DFT results

| Formula | Space group | measured | Method | Remark | Result |
|---|---|---|---|---|---|
| Bh CoPt | P-6m2 | - | EAM (force field) | - | elastic constant C44 58.24 GPa |
| SnSi4C5 | P3m1 | - | PET-OMAD-S (machine-learned potential) | - | elastic constant C44 117.6 GPa |
| S | P3121 | S (amorphous, glassy): Poisson's ratio 0.379 (273 K); S (α, Fddd): Debye temperature 250 K | PET-MAD-S 1.6 (machine-learned potential) | doubtful: it relaxed to a cell whose proportions differ from the given one's by over 8% | elastic constant C44 4.04 GPa; Poisson's ratio (Hill average) 0.297; longitudinal speed of sound in a polycrystal 2.962 km/s; transverse speed of sound in a polycrystal 1.592 km/s; elastic Debye temperature 175.1 K |
| GeSnSeTe | P4/mmm | - | PET-MAD-S 1.6 (machine-learned potential) | - | elastic constant C44 16.09 GPa; Poisson's ratio (Hill average) 0.246; longitudinal speed of sound in a polycrystal 3.736 km/s; transverse speed of sound in a polycrystal 2.168 km/s; elastic Debye temperature 237.9 K |
| TiRu2Ag | P4/mmm | - | PET-MAD-S 1.6 (machine-learned potential) | - | elastic constant C44 67.00 GPa; Poisson's ratio (Hill average) 0.353; longitudinal speed of sound in a polycrystal 4.902 km/s; transverse speed of sound in a polycrystal 2.339 km/s; elastic Debye temperature 317.4 K |
| CdB2TiO6 | R-3 | - | MACE-MPA-0 (machine-learned potential) | - | elastic constant C44 41.84 GPa |
| delta-YH2 | Fm-3m | Debye temperature 537 K | optB88-vdW | - | elastic constant C44 72.14 GPa; Poisson's ratio (Hill average) 0.248; longitudinal speed of sound in a polycrystal 6.154 km/s; transverse speed of sound in a polycrystal 3.561 km/s; elastic Debye temperature 521.1 K |
| antifluorite Li2Se | Fm-3m | - | PBE+D4 | - | elastic constant C44 30.20 GPa; Poisson's ratio (Hill average) 0.194; longitudinal speed of sound in a polycrystal 5.028 km/s; transverse speed of sound in a polycrystal 3.099 km/s; elastic Debye temperature 392.3 K |